Simulation summary

Formula  Symmetry  Theory  n (E ∥ a, λ = 589 nm)  n_b(589 nm)  n_c(589 nm)
Ag2CuIBr2  Cmc21  r²SCAN+rVV10 shifted to the HSE06 gap  2.21  2.25  2.29